Calculated properties

crystal & case & method & remark & result \\
\hline
amorphous oxide of Ga and Zn in the atomic ratio 1:1 & Ga atom (bonded to 4 O; to 5 O without the defect; 2.91 Å from the defect) at interstitial H (charge -1; as a hydroxyl; nearest metals Zn at 2.4 Å, Zn at 2.5 Å, Ga at 2.6 Å, Zn at 2.7 Å and Ga at 2.9 Å) & LAK on r²SCAN geometries & such values missed their lab check; a learned potential made the glass; metals trap two of the electrons; the sign means little, as η is near 1 & NQCC C_Q for Ga-71 14.3 MHz \\
InGaZnO$_4$ (amorphous, quench rate = 3 K/ps) & Ga atom (bonded to 4 O; 3.60 Å from the defect) at an O vacancy with one H 2.9 Å away (charge -1; as H on metal; the missing O was bonded to 3 In; the metals nearest to the vacant site are In at 1.9 Å, In at 1.9 Å, In at 2.0 Å, Zn at 2.9 Å and Ga at 3.5 Å) & LAK on r²SCAN geometries & such values missed their lab check; a learned potential made the glass; metals trap two of the electrons, and in HSE06 such forms are almost never as stable as charge +1; includes a lasting rearrangement of the glass & NQCC C_Q for Ga-71 15.8 MHz \\
amorphous In-Ga-Zn-O (In:Ga:Zn = 1:4:1) & Ga atom (bonded to 4 O; 3.77 Å from the defect) at interstitial H (charge -1; as a hydroxyl; nearest metals Zn at 2.4 Å, Ga at 2.4 Å, Ga at 2.4 Å, Ga at 2.5 Å and Ga at 2.7 Å) & LAK on r²SCAN geometries & such values missed their lab check; a learned potential made the glass; metals trap two of the electrons, and in HSE06 such forms are almost never as stable as charge +1; includes a lasting rearrangement of the glass & NQCC C_Q for Ga-71 -11.0 MHz \\
amorphous oxide of Ga and Zn in the atomic ratio 2:1 & Ga atom (bonded to 4 O; 3.54 Å from the defect) at an O vacancy holding one H (charge +1; as H on metal; the missing O was bonded to 2 Ga and 2 Zn; nearest metals Ga at 2.2 Å, Zn at 2.4 Å, Ga at 2.4 Å, Zn at 2.6 Å and Ga at 3.5 Å) & HSE06 on r²SCAN geometries & such values missed their lab check; a learned potential made the glass & NQCC C_Q for Ga-71 -14.5 MHz \\
amorphous oxide of In and Ga in the atomic ratio 1:5 & Ga atom (bonded to 5 O at 1.88 to 2.00 Å), pristine, quenched model 7 & r²SCAN with semicore states & such values missed their lab check; a learned potential made the glass & NQCC C_Q for Ga-71 4.1 MHz \\
amorphous Ga2O3 & Ga atom (bonded to 4 O; 3.39 Å from the defect) (the higher in coupling of 2 such) at interstitial H (charge -1; as a hydroxyl; nearest metals Ga at 2.4 Å, Ga at 2.6 Å, Ga at 3.0 Å, Ga at 3.4 Å and Ga at 3.4 Å) & HSE06 on r²SCAN geometries & such values missed their lab check; a learned potential made the glass; metals trap two of the electrons; includes a lasting rearrangement of the glass & NQCC C_Q for Ga-71 -15.4 MHz \\
amorphous In-Ga-Zn-O (In:Ga:Zn = 3:2:1) & Ga atom (bonded to 4 O; to 5 O without the defect; 3.28 Å from the defect) at interstitial H (charge -1; as a hydroxyl; nearest metals Zn at 2.2 Å, Zn at 2.4 Å, Zn at 2.5 Å, In at 3.0 Å and In at 3.1 Å) & LAK on r²SCAN geometries & such values missed their lab check; a learned potential made the glass; the structure isn't a minimum in HSE06; it may ionize in a larger cell; metals trap two of the electrons, and in HSE06 such forms are almost never as stable as charge +1 & NQCC C_Q for Ga-71 23.8 MHz \\
amorphous oxide of In and Ga in the atomic ratio 1:2 & Ga atom (bonded to 6 O; 3.63 Å from the defect) at an O vacancy holding one H (charge -1; as H on metal; the missing O was bonded to 1 In and 2 Ga; nearest metals Ga at 1.8 Å, In at 2.1 Å, Ga at 2.4 Å, In at 3.0 Å and Ga at 3.6 Å) & HSE06 on r²SCAN geometries & such values missed their lab check; a learned potential made the glass; it may ionize in a larger cell; metals trap two of the electrons, and in HSE06 such forms are almost never as stable as charge +1 & NQCC C_Q for Ga-71 13.5 MHz \\
amorphous In-Ga-Zn-O (In:Ga:Zn = 2:3:1) & Ga atom (bonded to 5 O; 3.31 Å from the defect) at interstitial H (charge +1; as a hydroxyl; nearest metals Ga at 2.3 Å, Ga at 2.5 Å, Ga at 2.5 Å, Ga at 2.9 Å and Zn at 3.0 Å) & HSE06 on r²SCAN geometries & such values missed their lab check; a learned potential made the glass; includes a lasting rearrangement of the glass & NQCC C_Q for Ga-71 -15.1 MHz \\
amorphous In-Ga-Zn-O (In:Ga:Zn = 1:3:2) & Ga atom (bonded to 4 O at 1.87 to 1.92 Å), pristine, quenched model 8 & r²SCAN with semicore states & such values missed their lab check; a learned potential made the glass & NQCC C_Q for Ga-71 43.7 MHz \\
amorphous In-Ga-Zn-O (In:Ga:Zn = 1:2:1) & Ga atom (bonded to 4 O; 2.78 Å from the defect) at an O vacancy holding two H (charge +2; as one H on metal and a hydroxyl; the missing O was bonded to 2 Ga and 1 Zn; nearest metals Ga at 1.6 Å, Zn at 2.7 Å, Ga at 2.8 Å, Ga at 2.8 Å and Ga at 3.1 Å) & LAK on r²SCAN geometries & such values missed their lab check; a learned potential made the glass & NQCC C_Q for Ga-71 -10.0 MHz \\
amorphous Ga-Zn oxide (Ga:Zn = 5:1) & Ga atom (bonded to 4 O; 2.92 Å from the defect) at interstitial H (charge -1; as H on metal; nearest metals Ga at 1.6 Å, Ga at 2.3 Å, Ga at 2.8 Å, Ga at 2.9 Å and Zn at 3.0 Å) & r2SCAN & such values missed their lab check; a learned potential made the glass; usually not the lowest form at this charge & NQCC C_Q for Ga-71 -11.6 MHz; electric-field-gradient (EFG) asymmetry η 0.71 \\
amorphous oxide of In and Ga in the atomic ratio 1:1 & Ga atom (bonded to 4 O at 1.84 to 1.95 Å), pristine, quenched model 7 & LAK on r²SCAN geometries & such values missed their lab check; a learned potential made the glass & NQCC C_Q for Ga-71 16.9 MHz \\
amorphous Ga-Zn oxide (Ga:Zn = 1:2) & Ga atom (bonded to 4 O; 3.99 Å from the defect) at interstitial H (charge +1; as a hydroxyl; nearest metals Zn at 2.2 Å, Ga at 2.5 Å, Zn at 2.5 Å, Zn at 2.9 Å and Ga at 3.0 Å) & HSE06 on r²SCAN geometries & such values missed their lab check; a learned potential made the glass & NQCC C_Q for Ga-71 -13.5 MHz \\
amorphous In-Ga-Zn-O (In:Ga:Zn = 2:1:2) & Ga atom (bonded to 4 O; 3.05 Å from the defect) at an O vacancy holding two H (charge 0; as two H on metals; the missing O was bonded to 2 In and 1 Zn; nearest metals Zn at 2.0 Å, In at 2.1 Å, Zn at 2.9 Å, In at 3.1 Å and Zn at 3.4 Å) & LAK on r²SCAN geometries & such values missed their lab check; a learned potential made the glass; includes a lasting rearrangement of the glass & NQCC C_Q for Ga-71 11.3 MHz \\
amorphous In-Ga-Zn oxide (In:Ga:Zn = 1:3:6) & Ga atom (bonded to 4 O at 1.85 to 1.91 Å), defect-free, quenched sample 6 & r²SCAN with semicore states & such values missed their lab check; a learned potential made the glass & NQCC C_Q for Ga-71 30.4 MHz \\